Computed values

We ran DFT-PBEsol on RbNa₅As₂ (space group Immm) and found that its theoretical VBM–CBM gap is 0.00 eV.

When Fe₃Co₂Ni (space group C2/m) (at 9 GPa) is calculated with r2SCAN-L, the N(E) within ~0.2 eV of EF is 0.820 states/eV per atom, the electron spin polarization in an energy window around EF is -48.33 % and the maximum atom-resolved spin moment is 2.522 μB.